Computed values

Q: What does ωB97M-V/SMD//B3LYP-D4 give for the intermediate formed in water when NH2O⁻ cleaves the Si-C bond of Si(OSiH3)2(OH)-CH3 (cluster model of a low-k organosilicate) (3 further explicit waters, etchant at 1 mol/L, associative path; at this point: adduct)?
A: The WBI(Si–C_leaving) is 0.70, the intrinsic atomic orbital partial charge on the central silicon atom is 1.69 e and the net atomic charge of the leaving C from IAO population analysis is -0.89 e.